* single N-for-O substitution in a low-density model of amorphous InGaZnO4 at 5.24 g/cm³, on a host O site, original nearest neighbours Zn (2.02 Å), Zn (2.04 Å), In (2.22 Å) and In (2.23 Å): HISS (remark: a learned potential made the glass; not checked against measurements, and a related check on crystals missed; one site in one model; includes a lasting rearrangement of the glass) transition level below conduction band (+1/-1) 1.55 eV, transition level above valence band (+1/-1) 1.98 eV